Within rev-vdW-DF2, HCOOH(ads) → HCOO(ads) + H(ads) on the Ru(0001) surface (remark: not checked against measurements) is found to have a ΔE of reaction with adsorbates at infinite separation of -1.07 eV. the reaction Mo(N(CH3)2)* + O* → Mo(CH3NCH2)* + OH* on Mo(111) was studied in optB88-vdW//rev-vdW-DF2 (remark: this method puts whole depositions too far uphill), where its ΔE of reaction with adsorbates at infinite separation equals 0.65 eV.